Simulation summary

barium palladium germanide (Ba2Pd2Ge) in Fdd2, no. 43 by r2SCAN (remark: metallic, and in good metals electrons carry most of the heat) -> bulk over shear modulus 2.70, longitudinal sound speed 3.19 km/s, transverse sound speed 1.59 km/s, mean sound speed 1.78 km/s, Debye temperature 178 K, minimum lattice thermal conductivity 0.40 W/(m K)
tin selenide (Sn5Se6) in C2/m, no. 12 by HSE06 -> calculated band gap 0.00 eV
SrInAs in P3m1 by r²SCAN+rVV10 -> nearest neighbours (In–As) 2.79 Å, nearest neighbours (Sr–As) 3.08 Å
TbPdAl intermetallic in P-62m, no. 189 by r2SCAN -> bulk modulus 101 GPa
Ca4AgAu3 intermetallic in I4/mmm, no. 139 by r2SCAN -> width of hyperbolic range 0.00 eV, mean interband ε2 from 800 to 2500 nm 4.5
ScTiCoNi intermetallic in F-43m, no. 216 by r2SCAN -> wavelength (dip in reflectance) 490 nm, reflectance (dip in reflectance) 42 %
Tl2SrCl4 in P4122 by r²SCAN+rVV10 -> electrons per atom (filled shells, Tl 6s) 1.9, band centre from the valence band top (filled shells, Tl 6s) -3.05 eV, electrons per atom (filled shells, Tl 6p) 0.7, electrons per atom (filled shells, Cl 3p) 5.6, band centre from the valence band top (filled shells, Cl 3p) -1.77 eV
Er2CuB4O10 in P21/c by r²SCAN+U -> other spins edge below the valence band top 0.12 eV, other spins edge above the conduction band bottom 3.36 eV
LiRh2Ga intermetallic in Fm-3m, no. 225 by r2SCAN -> states at the Fermi level 0.52 per eV per atom
Ba2B2O5 in Immm, no. 71 by r2SCAN -> energy of formation -2.89 eV/atom
Y3Cu4Zn2 intermetallic in C2/m, no. 12 by r2SCAN -> colour CIELAB (L*) 89, colour CIELAB (a*) -5, colour CIELAB (b*) 25, colour CIELAB (C*) 25
CdZn(SeCN)4 in I-4, no. 82 by r2SCAN -> elastic constant (C11) 25.6 GPa, elastic constant (C12) 7.6 GPa, elastic constant (C13) 7.8 GPa, elastic constant (C33) 7.5 GPa, elastic constant (C44) 5.1 GPa, elastic constant (C66) 2.8 GPa
Pd4CuIn in C2/m by r2SCAN -> electrons per atom (filled shells, In 5p) 2.0, band centre from the Fermi level (filled shells, In 5p) -3.72 eV
radium gadolinium cobalt oxide (RaGd2CoO5) in Immm, no. 71 by r²SCAN+U -> mean spins with what they induce (Gd) 7 μB, mean spins with what they induce (Co) 3 μB
YMg4Ag2 in Cmmm by r2SCAN -> width of hyperbolic range 0.00 eV, mean interband ε2 from 800 to 2500 nm 27
lithium bismuth neptunium telluride (Li2BiNpTe4) in P2/m, no. 10 by r²SCAN+rVV10 -> distance to the next valence band of its spin 0.10 eV
cobalt palladium antimonide (CoPdSb6) in C2/m, no. 12 by r²SCAN+rVV10 -> nearest neighbours (Co–Sb) 2.52 Å, nearest neighbours (Pd–Sb) 2.64 Å
BaMg4Cu intermetallic in Pmma, no. 51 by r2SCAN -> quadrupole coupling size (Cu) 5.84 MHz, highest NQR line (Cu) 3.23 MHz
PdPtIn2 intermetallic in P4/mmm, no. 123 by r2SCAN -> permittivity at 633 nm (ε1) -3.8, permittivity at 633 nm (ε2) 10
ReO3-type ScF3 by r2SCAN -> energy above hull 0.0 meV/atom, cohesive energy 5.92 eV/atom, density 2.59 g/cm³; vs measured: cohesive energy 5.86 eV per atom (heats of formation), density 2.5 g/cm³
Ca3Ir4Sn4 intermetallic in I-43m, no. 217 by r2SCAN -> electrons per atom (filled shells, Ir 5d) 8.3, band centre from the Fermi level (filled shells, Ir 5d) -2.73 eV, electrons per atom (filled shells, Sn 5s) 1.5, band centre from the Fermi level (filled shells, Sn 5s) -7.94 eV, electrons per atom (filled shells, Sn 5p) 3.1, band centre from the Fermi level (filled shells, Sn 5p) -3.14 eV
sodium iridium hydride (Na2IrH5) in Pnma, no. 62 by r2SCAN -> calculated band gap 3.05 eV
Mg6In2Ga intermetallic in C2/m, no. 12 by r2SCAN -> volume 22.0 Å³/atom
DyNiSb2 in P4/nmm by r2SCAN -> mean Bader basin volume (Dy) 17.1 Å³, mean Bader basin volume (Ni) 14.3 Å³, mean Bader basin volume (Sb) 28.4 Å³